## BaCa4Ag2 (P21/m)
r²SCAN results
Ba 5p electron count per atom (filled states): 6.0
normalized first moment of the occupied Ba 5p projected density of states about E_F: -14.53 eV
Ag 4d electron count per atom (filled states): 9.9
normalized first moment of the occupied Ag 4d projected density of states about E_F: -5.02 eV

## Ga₃InPt (P2₁/m)
r²SCAN results
ε_2 at 0.5 eV excluding the intraband (Drude) term: 78
ε_2 at 0.75 eV excluding the intraband (Drude) term: 57
ε_2 at 1 eV excluding the intraband (Drude) term: 57
ε_2 at 1.25 eV excluding the intraband (Drude) term: 58
ε_2 at 1.5 eV excluding the intraband (Drude) term: 47
ε_2 at 2 eV excluding the intraband (Drude) term: 30

## C₁₈H₁₂F₄I₂N₂ (P1̄)
r2SCAN+rVV10 results
incompressibility: 15 GPa

## Mn₂LiRb₃Cl₈ (P3̄m1)
r2SCAN+U+rVV10 results
ab-plane effective electron mass: 0.74 mₑ
electron effective mass m_e* along the c direction: 0.70 mₑ